At the r2SCAN level, orthorhombic NbMo$_{2}$B$_{4}$ (space group Immm) shows an interband imaginary permittivity ε″ at 3 eV of 12 and an interband imaginary permittivity ε″ at 5 eV of 13.
At the r2SCAN level, ScMn3Ge2 (space group P63/mmc) shows a heat of formation of -0.4 eV/atom.
At the r2SCAN level, trigonal Rb$_{2}$NpF$_{6}$ (space group P$\bar{3}$1m) shows a μ_Np of 2.58 Bohr magnetons.
At the r²SCAN+rVV10 level, monoclinic SrAs$_{2}$O$_{4}$ (space group C2) shows a slope of E$_{g}$ versus pressure of -78.7 meV/GPa, a computed change in band gap per unit volumetric strain of 1.36 eV, a computed V(∂E$_{g}$^dir/∂V) of 0.88 eV and a bulk modulus B of 17.2 GPa.
At the r2SCAN level, YBiCu2O2S2 (space group P4mm) shows a r2SCAN gap without SOC of 1.10 eV.
According to r2SCAN, tetragonal Y$_{2}$VPt$_{9}$ (space group P4/mmm) has a magnetization M of 0.0 μB per atom.
According to r2SCAN, monoclinic LiPoO$_{2}$Br (space group P2$_{1}$/m) has a cell volume per atom of 19 A^3/atom.
At the r2SCAN level, Sc4TiAl3 (space group P4/mmm) shows an interband imaginary permittivity ε″ at 0.5 eV of 21, an interband imaginary permittivity ε″ at 0.75 eV of 25, an interband imaginary permittivity ε″ at 1 eV of 24, an interband imaginary permittivity ε″ at 1.25 eV of 24, an interband imaginary permittivity ε″ at 1.5 eV of 30 and an interband imaginary permittivity ε″ at 2 eV of 23.